Calculations on Ni2KS3 (P-3m1, trigonal) with r2SCAN+rVV10 yield a magnetization M of 0.00 μB/atom.

Calculations on TlHgSbTe3 (R-3m) with r2SCAN+rVV10 yield a magnetization M of 0.00 μB/atom.

Calculations on ReSeS (P-1, triclinic) with vdW-DF3-opt2 yield a magnetization M of 0.00 μB/atom.

Calculations on MoSi2-type Ti2Pd (I4/mmm) with PBE yield a magnetization M of 0.00 μB/atom.

Calculations on Al4Ga6Au2Pt3 (R-3m, rhombohedral) with r2SCAN yield a magnetization M of 0.00 μB/atom.

With r2SCAN, we obtain for Ni2RbS3 (R-3m, rhombohedral) a magnetization M of 0.00 μB/atom.

With r2SCAN+rVV10, we obtain for TlNaCl2 (R-3m, rhombohedral) a magnetization M of 0.00 μB/atom.

Calculations on SnRh2Sr2 (Fdd2, orthorhombic) with r2SCAN yield a magnetization M of 0.00 μB/atom.